formula  symmetry  method  remark  energy of formation [eV per atom]  experiment
In7N2P5  Cm, no. 8  PBE  -  -0.1  -
In3Sb3SeS8  Cm, no. 8  MS2  doubtful: it includes the strain energy of another functional's geometry  -0.4  -
NiAl3  C2/m, no. 12  PBEsol  -  -0.2  NiAl3 (orthorhombic, Pnma): formation enthalpy -36 kcal/mol, or -0.39 eV/atom (298 K)
YTeF  P4/nmm, no. 129  LAK  doubtful: it includes the strain energy of another functional's geometry  -2.8  -